Calculated properties

Crystal  System  Functional  Remark  Net Mo growth per cycle (100 °C) [atoms/nm²]  Net Mo growth per cycle (200 °C) [atoms/nm²]
thermal ALD of Mo on Mo(110) using Mo(C6H6)2 and (CH3)2NNH2  doses: 10 Pa for 2 s then 100 Pa for 10 s, with 5 s purges  a mean-field microkinetic model on RPBE//rev-vdW-DF2 (worse than guessing on published processes)  this model missed its lab check; the model has no sink for the precursor's carbon, so any that stays limits growth; saturation is unsure, as dense layers rebuild the surface; no growth of Mo, with solid C favoured; that may be false, as this functional puts deposition too far uphill  0.00  0.00